When rhombohedral O6 Sr3 W1 (space group R-3) is calculated with r²SCAN, the ρ is 5.592 g/cc, the mean nearest-neighbour distance is 2.100 angstrom, the unit-cell edge length a is 9.851 angstrom, the unit-cell parameter c is 11.51 angstrom and the ⟨d⟩ from the Sr site to its 6 NNs is 2.509 angstrom.
When TaMo7 (space group P2/m) is calculated with PET-OMat-S (machine-learned potential) (remark: without LO-TO splitting), the highest Γ-point phonon frequency is 250 cm^-1.